Computed values

At the DFT-r2SCAN level, LaInBi2 [Cmcm] shows a ΔE_f of -0.68 eV per atom.